Calculated properties

LAK gives LiVTe2 in P-6m2 a calculated band gap of 0.00 eV.